DFT results

According to PBE, SnZn₃Te₄ (P4/mmm) has a ρ of 6.511 g cm⁻³, a nearest-neighbor distance averaged over all atoms of 2.862 Å, a cell parameter a of 4.240 Å, a unit-cell edge length c of 11.71 Å and a ⟨d⟩ from the Te site to its 6 NNs of 2.974 Å.

At the PBEsol level, AuBiP₂O₇ (C2) shows a ρ of 6.225 g cm⁻³, a nearest-neighbor distance averaged over all atoms of 1.659 Å, a cell parameter a of 6.932 Å, a b-axis length of 8.628 Å, a unit-cell edge length c of 5.278 Å and a conventional-cell β of 101.4 deg.

According to PBE+D3(BJ), HfGeSn3S5Se5 (P3m1) has a ρ of 5.589 g cm⁻³, a nearest-neighbor distance averaged over all atoms of 2.605 Å, a cell parameter a of 3.687 Å, a unit-cell edge length c of 29.33 Å and a ⟨d⟩ from the Ge site to its 6 NNs of 2.505 Å.

At the PBEsol level, Sn₅Si₇ (P3m1) shows a ρ of 4.265 g cm⁻³, a nearest-neighbor distance averaged over all atoms of 2.484 Å, a cell parameter a of 4.154 Å, a unit-cell edge length c of 20.58 Å and a ⟨d⟩ from the Sn site to its 4 NNs of 2.598 Å.

At the rVV10 level, AlBAs2 (Amm2) shows a ρ of 3.388 g cm⁻³, a nearest-neighbor distance averaged over all atoms of 2.101 Å, a cell parameter a of 7.486 Å, a b-axis length of 3.702 Å, a unit-cell edge length c of 19.91 Å and a mean first-shell distance at the As site of 2.102 Å.

At the PBEsol level, PtAl₄ (Ccce) shows a ρ of 5.785 g cm⁻³, a nearest-neighbor distance averaged over all atoms of 2.537 Å, a b-axis length of 11.54 Å and a ⟨d⟩ from the Pt site to its 8 NNs of 2.555 Å.

At the PBEsol level, BiGa₂N₃ (Cm) shows a ρ of 7.927 g cm⁻³, a nearest-neighbor distance averaged over all atoms of 1.997 Å, a cell parameter a of 12.29 Å, a b-axis length of 3.321 Å, a unit-cell edge length c of 8.733 Å and a conventional-cell β of 113.4 deg.

At the PBE level, Ti4Si3Ge (Cmmm) shows a ρ of 4.815 g cm⁻³ and a nearest-neighbor distance averaged over all atoms of 2.636 Å.

According to LDA, B₆NSb₅ (P3m1) has a ρ of 5.978 g cm⁻³, a nearest-neighbor distance averaged over all atoms of 2.087 Å, a cell parameter a of 3.577 Å, a unit-cell edge length c of 17.24 Å and a ⟨d⟩ from the N site to its 4 NNs of 1.966 Å.

According to PBEsol, BePr₃PS₄ (P4̄3m) has a ρ of 4.636 g cm⁻³, a nearest-neighbor distance averaged over all atoms of 2.411 Å, a cell parameter a of 5.960 Å and a mean first-shell distance at the S site of 2.069 Å.

According to r²SCAN, B₃P₂N (Cmc2₁) has a ρ of 3.098 g cm⁻³, a nearest-neighbor distance averaged over all atoms of 1.776 Å, a cell parameter a of 3.005 Å, a b-axis length of 15.58 Å, a unit-cell edge length c of 4.964 Å and a ⟨d⟩ from the N site to its 4 NNs of 1.708 Å.

At the PBEsol level, IrAg₃N (Pm3̄m) shows a ρ of 12.19 g cm⁻³, a nearest-neighbor distance averaged over all atoms of 2.254 Å, a cell parameter a of 4.164 Å and a ⟨d⟩ from the Ag site to its 2 NNs of 2.082 Å.

According to PBE, Mn₂FePd₉ (P4/mmm) has a ρ of 10.40 g cm⁻³, a nearest-neighbor distance averaged over all atoms of 2.751 Å, a cell parameter a of 3.910 Å, a unit-cell edge length c of 11.74 Å and a ⟨d⟩ from the Pd site to its 12 NNs of 2.765 Å.

At the PBEsol level, YScAlN₃ (Imm2) shows a ρ of 4.912 g cm⁻³, a nearest-neighbor distance averaged over all atoms of 2.152 Å, a cell parameter a of 3.141 Å, a b-axis length of 4.626 Å, a unit-cell edge length c of 9.439 Å and a ⟨d⟩ from the Al site to its 6 NNs of 2.188 Å.

At the PBEsol level, Y₂Ga₂AlN₅ (I4̄m2) shows a ρ of 5.075 g cm⁻³, a nearest-neighbor distance averaged over all atoms of 2.023 Å, a cell parameter a of 3.375 Å, a unit-cell edge length c of 23.80 Å and a ⟨d⟩ from the Y site to its 4 NNs of 2.209 Å.

At the PBE level, In3B5N8 (C2) shows a ρ of 4.720 g cm⁻³, a nearest-neighbor distance averaged over all atoms of 1.590 Å, a cell parameter a of 13.20 Å, a b-axis length of 4.813 Å, a unit-cell edge length c of 5.767 Å and a conventional-cell β of 101.4 deg.